compound & symmetry & case & method & result \\
\hline
tetragonal CsAu$_2$PO$_4$ & I$\bar{4}$2m, #121 & - & SevenNet-0 (machine-learned potential) & frequency of the lowest Γ-point optical mode (negative values denote imaginary frequencies) -82.23 cm^-1 \\
Co2O3 & Ia-3 & - & r²SCAN & frequency of the lowest Γ-point optical mode (negative values denote imaginary frequencies) 211.7 cm^-1 \\
trigonal FeGe$_2$C$_6$P$_6$ & P$\bar{3}$1m, #162 & - & r2SCAN+rVV10 & frequency of the lowest Γ-point optical mode (negative values denote imaginary frequencies) 21.57 cm^-1 \\
cubic TaIrCuIn & F$\bar{4}$3m, #216 & - & vdW-DF-C09 & frequency of the lowest Γ-point optical mode (negative values denote imaginary frequencies) 116.9 cm^-1 \\
tetragonal YSc$_2$ZnN & P4/mmm, #123 & - & PBEsol+U+D3(BJ) & frequency of the lowest Γ-point optical mode (negative values denote imaginary frequencies) 106.9 cm^-1 \\
UHg2 & P6/mmm & +3.6% biaxial strain in the (0001) plane & HSE & frequency of the lowest Γ-point optical mode (negative values denote imaginary frequencies) 48.41 cm^-1 \\
tetragonal Ta$_5$Cr$_4$Mo & P4/mmm, #123 & - & GGA-PBEsol & frequency of the lowest Γ-point optical mode (negative values denote imaginary frequencies) 40.57 cm^-1 \\
tetragonal SnGe$_4$SiN$_8$ & I$\bar{4}$, #82 & - & GGA-PBEsol & frequency of the lowest Γ-point optical mode (negative values denote imaginary frequencies) 111.7 cm^-1; one-third of the trace of the high-frequency dielectric tensor 5.823; orientationally averaged refractive index in the long-wavelength limit 2.413 \\
hexagonal HfCo$_7$ & P$\bar{6}$m2, #187 & - & MACE-MPA-0 (machine-learned potential) & frequency of the lowest Γ-point optical mode (negative values denote imaginary frequencies) 76.22 cm^-1 \\
Li2HgSiS3Se & Cm & - & GGA-PBEsol & frequency of the lowest Γ-point optical mode (negative values denote imaginary frequencies) 46.53 cm^-1; one-third of the trace of the high-frequency dielectric tensor 6.025; orientationally averaged refractive index in the long-wavelength limit 2.455 \\
Pr2SeH4 & R-3m & - & MACE-MPA-0 (machine-learned potential) & frequency of the lowest Γ-point optical mode (negative values denote imaginary frequencies) 80.55 cm^-1 \\
trigonal CsInCdCl$_6$ & P312, #149 & - & DFT-LDA & frequency of the lowest Γ-point optical mode (negative values denote imaginary frequencies) 25.06 cm^-1 \\